Simulation summary

PBEsol on HSE06 geometries run on hexagonal lanthanum oxide (P-3m1), native oxygen interstitial complexed with lanthanum-site hafnium, defect charge +2, electron spin 1/2, point symmetry ~C1 finished: net spin on all the Hf atoms = -0.01 electrons, net spin on all the La atoms = 0.00 electrons, net spin on all the O atoms = 1.01 electrons
HISS run on a Ge vacancy near the interface of pseudomorphic Si on Si0.75Ge0.25(001), 7.5 Å into the Si0.75Ge0.25 from interface 1, at a site bonded to 2 Ge + 2 Si, Fermi level at the VBM of Si0.75Ge0.25, against Ge (remark: one site in one model; a nearby site is lower; a lower state of another sort isn't counted; not checked against measurements) finished: formation energy (charge -2) = 5.96 eV
HSE06 hybrid DFT run on wurtzite aluminum nitride, aluminum-site carbon, net spin moment: 1 μB for charge 0, 0 μB for charge -1 (remark: such values missed their lab check) finished: relaxation energy (charge 0, from the geometry of charge -1) = 1.67 eV, Huang Rhys factor (charge 0, from the geometry of charge -1) = 33, effective phonon energy (charge 0, along the 0/-1 configuration coordinate) = 48 meV, relaxation energy (charge -1, from the geometry of charge 0) = 1.53 eV, Huang Rhys factor (charge -1, from the geometry of charge 0) = 19, effective phonon energy (charge -1, along the 0/-1 configuration coordinate) = 77 meV
r2SCAN + one-dimensional multiphonon theory with HSE06 coupling run on anatase (titanium dioxide), titanium-site iron, net spin moment: 3 μB for charge +1, 4 μB for charge 0 (remark: the same atoms are lower as another defect; the host also self-traps holes; from an extrapolated curve; such values missed their lab check badly, and real capture can be far faster) finished: direct multiphonon capture cross-section at 300 K (hole capture at charge 0) = 9.4e-17 cm²
r2SCAN meta-GGA run on amorphous ternary oxide containing gallium and zinc in a mole ratio of 2 to 1, O atom (bonded to 3 Ga; 3.32 Å from the defect) at interstitial H (charge -1; as a hydroxyl; nearest metals Ga at 2.3 Å, Zn at 2.5 Å, Ga at 2.7 Å, Zn at 2.8 Å and Ga at 2.9 Å) (remark: not checked against measurements; a learned potential made the glass; metals trap two of the electrons; without the cell's charged background, about 0.2 eV higher per unit of positive charge; with the core hole its sign may differ) finished: initial-state O 1s binding-energy shift (relative to its element's mean in the defect-free film) = 0.12 eV, initial-state O 1s binding-energy shift (relative to the same atom without the defect) = -0.10 eV
HSE06 hybrid DFT run on HZO (Pc), hafnium-site silicon complexed with hafnium-site scandium, polar orthorhombic phase, Hf and Zr in alternate (001) planes, charge 0, spin 1/2, about C1 symmetry, nucleus: O with 1 Sc at 2.04 Å, 1 Zr at 2.10 Å and 1 Hf at 2.17 Å, 2.93 Å from the atom with the most spin (remark: a lower, rearranged state exists) finished: net p spin on the atom (in its PAW sphere) = 0.018 electrons
r2SCAN+rVV10//rev-vdW-DF2 run on *SiI2N(C(CH3)(NCH3))(CH3) → *Me-amd + *SiI2 on CoSi2(110) (Co/Si-term.), Me-amd: N,N'-dimethylacetamidinate (remark: the same calculation in rev-vdW-DF2 missed its lab check) finished: activation barrier from the adsorbed reactant = 0.45 eV
DD-r2SCAN run on cubic gallium phosphide, gallium-site silicon complexed with phosphorus-site nitrogen, lowest-energy configuration for each charge state (remark: not checked against measurements) finished: lowest principal value of the elastic dipole (positive if it expands the crystal) (charge -1, Fermi level at the valence band top) = -20.2 eV, middle principal value of the elastic dipole (positive if it expands the crystal) (charge -1, Fermi level at the valence band top) = -14.6 eV, highest principal value of the elastic dipole (positive if it expands the crystal) (charge -1, Fermi level at the valence band top) = 2.9 eV
r2SCAN+rVV10 run on bare Cu(111), surface Cu atom (bonded to 9 Cu, and to As of the adsorbate; 0.1 Å above the adsorbate-free surface's top heavy atom) beside intact adsorbed AsMe3, coverage 1.14 per nm² finished: shortest bond length Cu-Cu = 2.54 Å, longest bond length Cu-Cu = 2.56 Å, bond length Cu-As (to the adsorbate) = 2.33 Å
HSE06 hybrid DFT run on GeO2/Ge(001) interface with a nearby oxygen vacancy, depth 4.8 Å from interface 1 into amorphous GeO2, site bonded to 2 Ge, EF at VBM(Ge), relative to gas-phase O2 molecules (remark: one site in one model; not converged with the cell's size; not checked against measurements) finished: formation energy (charge +2) = 5.29 eV
PBEsol on r2SCAN geometries run on interstitial In in amorphous LaAlO3, net charge 0, mean of per-cell minimum-energy sites (remark: not checked against measurements; a learned potential made the glass; charge or spin leaves the guest in some cells) finished: solution energy (against bulk In) = 2.30 eV, solution energy (against a free In atom) = -0.43 eV
RPBE//rev-vdW-DF2 run on AlH(CH3) adsorbed on Al/Rh-terminated RhAl(110) precovered with 3.0 CH2CHCH2 per nm², 1.01 nm² cell (remark: the same calculation in rev-vdW-DF2 missed its lab check on clean surfaces) finished: formation energy (against Al(s) and CH4(g)) = -0.53 eV
HSE06 on r2SCAN geometries run on an extra Ir atom in amorphous SiBCN with 8% H, charge +1, Fermi level at mid-gap, mean over cells' lowest sites (remark: not checked against measurements; the glass is a bond-switching model; the guest binds to a flaw of the glass in some cells; an electronic state is unsure; the glass settled further in some cells) finished: solution energy (against a free Ir atom) = -6.56 eV
ωB97M-V/SMD//B3LYP-D4 run on the third transition state in the aqueous cleavage of the Ge-Ge bond of Ge(GeH3)(OH)2-GeH3 (a cluster model of germanium) by HF, 4 further explicit waters, etchant at 1 mol/L, associative path; at this point: H transfer finished: intrinsic atomic orbital charge on the central Ge = 1.39 e, intrinsic atomic orbital charge on the leaving Ge = -0.18 e
r2SCAN meta-GGA run on C (Fd-3m), Ru migration by the interstitial mechanism, path: the lowest for long-range travel, charge 0 (remark: a change of spin could lower the barrier; a rival form or path lies close; this method missed its lab check) finished: migration barrier at a hydrostatic volume change of -1.5% = 4.276 eV, migration barrier at a hydrostatic volume change of +1.5% = 4.194 eV, migration barrier at -2% biaxial strain in the (001) plane in the most favourable orientation = 4.688 eV, migration barrier at +2% biaxial strain in the (001) plane in the most favourable orientation = 3.887 eV, migration barrier at -1% strain under uniaxial stress along [110] in the most favourable orientation = 4.284 eV, migration barrier at +1% strain under uniaxial stress along [110] in the most favourable orientation = 4.159 eV
r2SCAN meta-GGA run on polar orthorhombic ZrO2 (space group 29) with cation-site Nd at 6.25% and compensating O vacancies on 1.56% of the O sublattice, Zr30Nd2O63 SQS (one configuration), (001) film, in-plane strain 0% biaxial, single domain, long axis labelled 1, polarization axis labelled 3 with its sense taken from the fluorite parent (remark: not checked against measurements) finished: piezoelectric constant e33 = -1.50 C/m², piezoelectric constant e31 = -1.78 C/m², piezoelectric constant e32 = -1.87 C/m², piezoelectric constant e15 = -0.31 C/m², piezoelectric constant e24 = 0.69 C/m²
HISS run on bixbyite indium oxide (Ia-3), oxygen-site nitrogen, net spin moment: 0 μB for charge +1, 1 μB for charge 0 (remark: one charge is never the lowest (negative U); a lower electronic state was found; from an extrapolated curve; such values missed their lab check) finished: relaxation energy (charge 0, from the geometry of charge +1) = 4.47 eV
HSE06 hybrid DFT run on monoclinic ZrO2 (P21/c), Si on Zr's site next to Ti on Zr's site, charge +1, spin 1/2, about C1 symmetry, nucleus: O with 1 Si at 1.67 Å and 2 Zr at 2.46 to 2.64 Å, 2.14 Å from the atom with the most spin (remark: a lower, rearranged state exists) finished: principal ¹⁷O hyperfine value (smallest in size) = -7.09 MHz, principal ¹⁷O hyperfine value (middle in size) = -8.27 MHz, principal ¹⁷O hyperfine value (largest in size) = -208 MHz, core-polarization part of the isotropic ¹⁷O hyperfine coupling = 57.2 MHz
r2SCAN meta-GGA run on PdSi (Pnma), (100) surface, MnP-type structure, axes b < a < c, 16.7 Å slab, relaxed in the 1×1 cell, a corrugated cut whose sides interlock by 0.03 Å, with Pd outermost on both sides, for the Si atom 0.07 Å below the outermost atom finished: outward displacement from the bulk site = 0.84 Å, lateral displacement from the bulk site = 1.10 Å, Bader charge = 0.30 e, shortest Si-Pd distance = 2.525 Å
LDA on r2SCAN+rVV10 geometries run on (0001) slab in vacuum with 7 cation layers cleaved from bulk wurtzite AlN (space group P6_3mc), 2×2 cell, 3 pairs of OH⁻ (+ face) and H⁺ (− face), 1 Al → In per 33 Å² cell, dopants mid-film in the middle layers (remark: not checked against measurements; sensitive to the arrangement of H; its sign can depend on which middle layer the dopants took) finished: change on doping in the vacuum-level step (polarization's positive face minus polarization's negative face) = -0.23 eV
r2SCAN with semicore states run on amorphous In-Ga-Zn-O (In:Ga:Zn = 3:1:1), O atom (bonded to 1 In, 2 Ga and 1 Zn at 1.92 to 2.20 Å), melt-quench model no. 7, without defects (remark: such values missed their lab check; a learned potential made the glass) finished: quadrupole coupling C_Q of ¹⁷O = 3.52 MHz
rev-vdW-DF2 run on bare ZrN(100), ordered monolayer of the carboxylic acid C5H10O2 (R-COOH → RCOO* + ½ H2, R = butyl), 3.82 molecules per nm², 2 per cell (remark: this kind of calculation missed its lab check) finished: monolayer thickness (from the uncoated surface's top atom to the molecules', not counting H) = 6.0 Å
r2SCAN+rVV10 run on short-circuited TiN(111)/Pca2_1-Hf0.5Zr0.5O2(001)/TiN(111) heterostructure with each electrode terminated by its Ti plane, 8 cation planes thick, ordered alloy, rock-salt TiN strained to fit the film, abrupt single-domain model, polarization counted from cubic fluorite, with 1/2 O removed and 1/2 F added for each outermost cation at its top interface (remark: not checked against measurements) finished: difference between the polarities in the two interfaces' mean electron barrier (polarized up minus down) = 0.18 eV, energy difference between the polarities (polarized up minus down) = -0.19 J/m², voltage on the top electrode that makes both polarities equally stable (to first order) = 0.19 V
DFT-LDA run on a parallel bilayer of GaSe in AbbA BccB stacking, at +2% biaxial strain, sites lettered from the bottom, anions in capitals (remark: not checked against measurements) finished: valence band maximum relative to the vacuum above = -5.534 eV, conduction band minimum relative to the vacuum above = -4.423 eV
r2SCAN molecular dynamics run on Si(100)-(2×1), with one H on each dimer atom, one impact of a neutral 5 eV H atom, incident along the normal, on a line that passes 1.92 Å from Si 1.2 Å below the top and 0.14 Å from Si 2.5 Å below the top, slab at 0 K, depths below the host's highest atom, negative above it (remark: one trajectory, not a mean) finished: depth of the projectile (at 0.3 fs) = -2.36 Å, depth of the projectile (at 2.3 fs) = -1.73 Å, depth of the projectile (at 4.3 fs) = -1.10 Å, depth of the projectile (at 6.3 fs) = -0.47 Å, depth of the projectile (at 8.3 fs) = 0.16 Å, depth of the projectile (at 10.3 fs) = 0.79 Å
LC-ωPBE-D3(BJ)/SMD//B3LYP-D4 run on the aqueous cleavage of the Si-C bond of SiF3-CH2NH2 (a cluster model of a low-k film, as made or after a plasma) by HF, 3 further explicit waters, etchant at 1 mol/L, associative path (remark: this method missed its lab check) finished: Gibbs energy of the reactant complex relative to the separated reactants (25 °C) = -6.4 kJ/mol, Gibbs energy of the first transition state relative to the separated reactants (Si-O forms and H transfer, 25 °C) = 14.3 kJ/mol, Gibbs energy of the first intermediate relative to the separated reactants (adduct, 25 °C) = -54.5 kJ/mol, Gibbs energy of the second transition state relative to the separated reactants (Si-F forms and 3 H transfers, 25 °C) = -12.1 kJ/mol, Gibbs energy of the second intermediate relative to the separated reactants (adduct, 25 °C) = -56.2 kJ/mol, Gibbs energy of the third transition state relative to the separated reactants (Si-C breaks and H transfer, 25 °C) = 47.7 kJ/mol
PBE0-D3(BJ) on r2SCAN+rVV10 geometries run on amorphous Ta2O5, one Kr atom (remark: not checked against measurements; a learned potential made the glass; in some cells one of the path's saddles is unconfirmed, so the barrier may be too low, or the energy may include a settling of the glass) finished: barrier to permeation (highest point of the easiest path through the glass, relative to the free gas, median over 5 cells) = 3.64 eV, barrier to diffusion (highest point of the easiest path through the glass, relative to the lowest site, median over 5 cells) = 3.07 eV
PBEsol ΔSCF on r2SCAN+rVV10 geometries run on bare α-Al2O3(0001), C atom (in C5HF6O2; bonded to 3 F and C; one of 2 alike) of reacted hexafluoroacetylacetone (enol) (split into C5HF6O2 (on Al) and H (on O)), coverage 0.73 per nm² (remark: not checked against measurements; other products may be lower; less sure, as electrons probably drifted into a level that the hole pulls down) finished: core-level C 1s binding-energy shift (relative to C bonded to 3 F and C in gaseous Hhfac, a mean over 2 such atoms) = -0.92 eV
optB88-vdW//rev-vdW-DF2 run on elementary step Al(C2H5)(dmap)(ads) → Al(C2H5)(ads) + dmap(ads) on NiAl(100) with Al termination, dmap: 1-dimethylamino-2-propoxide (remark: this method puts whole depositions too far uphill) finished: reaction energy (each species adsorbed separately) = -0.32 eV
HSE06 on r2SCAN+rVV10 geometries run on ZB AlN containing 12.5% gallium and 12.5% lanthanum (cation basis), stress-free, Al36Ga6La6N48 SQS supercell, one configuration (remark: this method missed its lab check) finished: computed band gap (counting any defect levels) = 3.62 eV
DFT (PBEsol) run on alpha-cristobalite SiO2 (101) surface carrying 4.9 × 10¹⁴ single silanols/cm², band of the skeletal bend at CH bonded to two C and Hf (mixed with the bend of CH bonded to two C and Hf; skeletal bend at Hf bonded to five C and three O; the higher in wavenumber of 2 such; 2 modes per cell) at the reacting site after the step O-Hf(C5H5)(NMe2)(OH)* + H2O → O-Hf(C5H5)(OH)2* + HNMe2 (earlier: HfCp(NMe2)3 binds at O-H and loses NMe2 as HNMe2, then H2O replaces the grafted group's NMe2 with OH, releasing HNMe2), slab model with a cell area of 1.6 nm² (remark: not checked against measurements; the product may have lower forms; rough, from few k-points) finished: infrared intensity (per cell, summed over both in-plane directions) = 0.5 km/mol
DD-RSH-CAM run on B1 lead selenide, lead-site germanium (remark: this method missed its lab check) finished: only stable charge = 0.00 e